When Sr6GeO8 (Fm-3m) is calculated with PBEsol, the lowest ω_opt(Γ) (< 0 if imaginary) is 70.93 cm⁻¹, the average κL at room temperature is 4.190 W m-1 K-1, the orientation-averaged phonon thermal conductivity at room temperature for isotopically pure material is 4.199 W m-1 K-1, the relative permittivity εr (electronic contribution, averaged over directions) is 3.748, the static refractive index n(0) averaged over directions is 1.936 and the birefringence n∥ − n⊥ relative to the optic axis is 0.000. We ran PBEsol on rhombohedral In2Ga3As2Sb3 (R3m, no. 160) (+1% biaxial strain in the (10-10) plane, other dimensions held) and found that its lowest ω_opt(Γ) (< 0 if imaginary) is 28.78 cm⁻¹. When monoclinic GaBrI2 (C2/m, no. 12) is calculated with r2SCAN+D3(BJ), the lowest ω_opt(Γ) (< 0 if imaginary) is 23.52 cm⁻¹. We ran HISS on orthorhombic BaNb2O6 (barium niobium oxide) (Pbam, no. 55) and found that its lowest ω_opt(Γ) (< 0 if imaginary) is 21.59 cm⁻¹.